First-principles data

- Fe2VAl (Fm-3m), (110) surface, no spin: r2SCAN meta-GGA work function φ 4.78 eV
- InV₂Ti (Fm3̄m, cubic), (110) face: r2SCAN meta-GGA work function φ 4.32 eV
- AlCo₂Mn₅ (P4/mmm, tetragonal), (112) face: r2SCAN meta-GGA work function φ 4.34 eV
- dihafnium silicide (Hf₂Si) (I4/mcm, tetragonal), (111) face: r2SCAN meta-GGA work function φ 3.83 eV
- AlCo₄La (Cmmm, orthorhombic), (041) face: r2SCAN meta-GGA work function φ 3.61 eV
- PtRhCo₆ (P4/mmm, tetragonal), (113) face: r2SCAN meta-GGA work function φ 4.80 eV
- Ni₄NaO₈ (C2/m, monoclinic), (100) face: r2SCAN meta-GGA work function φ 6.01 eV
- CoGd (I4₁/amd, tetragonal), (001) face: r2SCAN meta-GGA work function φ 2.30 eV
- Pt₃ZnO₄ (Cmmm, orthorhombic), (011) face: r2SCAN meta-GGA work function φ 5.78 eV
- Au₆Cs₅ (P4/mmm, tetragonal), (110) face: r2SCAN meta-GGA work function φ 2.02 eV
- Mo₄NH₂ (Pbam, orthorhombic), (111) face: r2SCAN meta-GGA work function φ 4.30 eV
- Fe₄ErSi₂ (Pnnm, orthorhombic), (121) face: r2SCAN meta-GGA work function φ 4.16 eV